Computed values

At the rev-vdW-DF2 level, solid Cr(C11H11)2 (C11H11 has SMILES Cc1ccc(C)[c-]2cccc12) (molecular crystal, space group Cc, Z = 2×4 in the conventional C-centred cell) shows a mean Cr-C bond length of 2.159 Å, a shortest intermolecular C-H contact of 2.49 Å, a shortest intermolecular H-H contact of 2.11 Å, a shortest intermolecular C-C contact of 3.47 Å and a shortest intermolecular Cr-C contact of 4.12 Å.
According to harmonic transition-state theory on r2SCAN+rVV10//rev-vdW-DF2, the reaction SiClF2* → SiClF* + F* on Si/Ti-terminated Ti5Si3(0001) (remark: the same calculation in rev-vdW-DF2 missed its lab check on barriers; run without spin, with rev-vdW-DF2's change with spin added; the program warned about an electronic state; no saddle was found on the path) has a log10 of the forward rate constant in s⁻¹ (200 °C) of 7.1, a log10 of the forward rate constant in s⁻¹ (300 °C) of 8.3, a log10 of the forward rate constant in s⁻¹ (400 °C) of 9.2 and a log10 of the backward rate constant in s⁻¹ (300 °C, per site at unit coverages) of -0.3.
According to r2SCAN with semicore states, an In atom (bonded to 6 O at 2.07 to 2.39 Å) in amorphous phase of In-Ga-Zn-O with 10:1:1 cation stoichiometry (non-defective cell, melt-quench realization 7) (remark: such values missed their lab check, which had only other elements; a learned potential made the glass) has a quadrupole coupling C_Q of ¹¹⁵In of 283 MHz.
According to transition-state theory on r2SCAN+rVV10, a single Al adatom on a 3% biaxially stretched Al(111) surface (remark: not checked against measurements; only a scale, as the barrier is under 3 kT) has a rate per path of hopping in the easiest direction (25 °C) of 4.6e+11 s⁻¹, a rate per path of hopping in the easiest direction (100 °C) of 7.1e+11 s⁻¹, a rate per path of hopping in the easiest direction (250 °C) of 1.2e+12 s⁻¹ and a rate per path of hopping in the easiest direction (400 °C) of 1.6e+12 s⁻¹.
At the r²SCAN level, a Ga vacancy near the interface of pseudomorphic In0.5Ga0.5As on InP(001) (8.1 Å into the In0.5Ga0.5As from interface 1, at a site bonded to 4 As, Fermi level at the VBM of In0.5Ga0.5As, against α-Ga) (remark: one site in one model; the defect moves or rebonds away from this site; not checked against measurements) shows a formation energy (charge +3) of 3.64 eV and a formation energy (charge 0) of 3.45 eV.
According to optB88-vdW//rev-vdW-DF2, SiHCl3* dissociation to SiHCl2* + Cl* on the (112) face of Si-terminated tetragonal MoSi2 carrying 4.0 PF3 per nm² (supercell area of 1.24 nm²) (remark: the same calculation in rev-vdW-DF2 missed its lab check on clean surfaces' barriers; an adsorbed state may be short-lived; the layer has a lower arrangement that the search missed; the search may have missed a lower arrangement of the layer; only an estimate, as no saddle converged) has an activation barrier from the adsorbed reactant of 0.69 eV.
According to PBEsol on r2SCAN geometries, Co interstitial in a-GeO2 (charge +2, Fermi level at the gap centre, ⟨lowest-energy site⟩ averaged over the simulation cells) (remark: not checked against measurements; a learned potential made the glass) has a solution energy (against bulk Co) of 1.28 eV and a solution energy (against a free Co atom) of -4.54 eV.
At the r²SCAN level, an O atom (bonded to 3 Ga; 2.95 Å from the defect) at interstitial H (charge -1; as H on metal; nearest metals Ga at 1.5 Å, Zn at 2.4 Å, Ga at 2.5 Å, Ga at 2.9 Å and Ga at 3.3 Å) in amorphous Ga-Zn-O with Ga:Zn = 2:1 (remark: such values missed their lab check; a learned potential made the glass; usually not the lowest form at this charge) shows a quadrupole coupling C_Q of ¹⁷O of 4.28 MHz and a field-gradient asymmetry η of 0.84.